{"formula": "Ta4N5", "sg": "#87", "case": "Cd_i migration", "xc": "r²SCAN", "Bader charge of Cd (in the lowest state) [e]": 1.09, "magnetic moment of Cd (in the lowest state) [μB]": 0, "relaxation volume (in the lowest state) [Å³]": 11.3, "shortest Cd-N distance (in the lowest state) [Å]": 2.25}
{"formula": "Ta4N3", "sg": "#139", "case": "Cd dopant on a N site, vacancy-ordered rock-salt structure, lowest-energy inequivalent site", "xc": "r²SCAN", "Bader charge of Cd [e]": -0.98, "magnetic moment of Cd [μB]": 0, "relaxation volume [Å³]": 18.6, "shortest Cd-Ta distance [Å]": 2.49, "shortest Cd-N distance [Å]": 3.11}
{"formula": "Nb4N3", "sg": "#139", "case": "Cd diffusing by the vacancy mechanism, Nb-site substitutional–vacancy pair, vacancy also on the Nb site", "xc": "r²SCAN", "Bader charge of Cd (in the lowest state) [e]": 0.39, "magnetic moment of Cd (in the lowest state) [μB]": 0, "relaxation volume (in the lowest state) [Å³]": 1.0, "shortest Cd-N distance (in the lowest state) [Å]": 2.35, "shortest Cd-Nb distance (in the lowest state) [Å]": 2.83}
{"formula": "Nb", "sg": "#229", "case": "Cd diffusing by the vacancy mechanism, Nb-site substitutional–vacancy pair, vacancy also on the Nb site", "xc": "r²SCAN", "Bader charge of Cd (at the transition state) [e]": -0.70, "magnetic moment of Cd (at the transition state) [μB]": 0, "relaxation volume (at the transition state) [Å³]": -6.1, "shortest Cd-Nb distance (at the transition state) [Å]": 2.90}
{"formula": "CdTe", "case": "Na dopant on a Cd site neighboring the H interstitial, charge 0, atom: Cd with 4 Te at 2.79 to 2.91 Å and 1 Na at 3.28 Å, 3.3 Å from the defect", "xc": "r²SCAN", "Bader charge of Cd (ground state) [e]": 0.56, "change in the Bader charge of Cd (from the perfect crystal) [e]": -0.05}